Simulation summary

Crystal, Symmetry, System, Functional, Remark, Result, experiment
tetragonal Al1 Ba1 Ga2 Zn1, I4̄m2, -, r2SCAN meta-GGA, -, cell parameter a 4.452 Å; c 11.15 Å; density ρ 5.548 g/cm^3; mean NN distance 2.810 Å; distance from aluminum to the closest atom in its first coordination shell 2.657 Å; maximum first-shell Al–neighbour separation r_max 2.657 Å, -
LuO3, Cmcm, -1% biaxial strain in the (001) plane, DFT (PBEsol), -, volume 10.9 Å³/atom, -
orthorhombic As1 P1 Rh3, I2₁2₁2₁, +1.6% equibiaxial strain in (100), PBEsol+DMFT, -, largest paramagnetic-state d-shell local moment at long times 0.072 Bohr magnetons; maximum equal-time d-shell moment 1.185 Bohr magnetons; m*/m_band 1.108, -
cubic B3 Ga1 N4, P4̄3m, -, PET-OMAD-S (machine-learned potential), -, polycrystalline longitudinal sound velocity 11.52 km s⁻¹; isotropic aggregate VS 7.031 km s⁻¹; Debye temperature from elastic constants 1201 K, -
MnCu4In, F-43m, +2% uniaxial strain along [110], r²SCAN+rVV10, -, volume 13.7 Å³/atom, -
trigonal Cd4 S7 Se1 Zn4, P3m1, -, PET-OMat-S (machine-learned potential), -, formation enthalpy -0.69 eV per atom, -
rhombohedral Cd2 S1 Se4 Zn3, R3m, -, PET-OMat-S+D3(BJ) (machine-learned potential), -, Voigt–Reuss–Hill shear modulus 21.23 GPa; E_Hill 56.79 GPa; elastic modulus C11 90.62 GPa; elastic modulus C12 42.31 GPa; elastic modulus C13 38.46 GPa; elastic modulus C33 105.1 GPa, -
antifluorite Li₂Te, Fm3̄m, -1.5% equibiaxial strain in (001), r2SCAN meta-GGA, -, density ρ 3.473 g/cm^3; mean NN distance 2.801 Å; distance from lithium to the closest atom in its first coordination shell 2.801 Å; maximum first-shell Li–neighbour separation r_max 2.801 Å; strain perpendicular to the (001) plane 0.973 %, "unstrained Li2Te (fluorite, Fm-3m): density = 3.39 g/cm³ (X-ray)"
monoclinic Ag3 As2 O8 Sc1, C2/m, pressure: 4 GPa, SevenNet-0 (machine-learned potential), -, volume 13.4 Å³/atom, -
orthorhombic Fe1 O4 Ta1, F222, -, rev-vdW-DF2, doubtful: it includes the strain energy of another functional's geometry, formation enthalpy -2.31 eV per atom, -
Ga2BAlN3Sb, Pm, on the lattice of Ga2BAlN3As, r2SCAN meta-GGA, without LO-TO splitting, top zone-centre optical mode 945 cm^-1, -
tetragonal La1 S2 Sc1, P4/mmm, in the LaYS₂ lattice, HSE06 hybrid DFT, -, electronic DOS in a window of about ±0.2 eV centered on the Fermi energy 0.565 states/eV per atom; Fermi velocity averaged over the Fermi surface 6.515 10⁵ m/s, -